Formula & Functional & Remark & hop frequency per pathway for crossing the descending step at 25 °C [s⁻¹] & hop frequency per pathway for crossing the descending step at 100 °C [s⁻¹] & hop frequency per pathway for crossing the descending step at 250 °C [s⁻¹] & hop frequency per pathway for crossing the descending step at 400 °C [s⁻¹] \\
\hline
single Al adatom at a close-packed step of Ir(100) & transition-state theory on r²SCAN+rVV10 & this method missed its lab check on barriers & 3.5e-12 & 2.7e-07 & 0.11 & 130 \\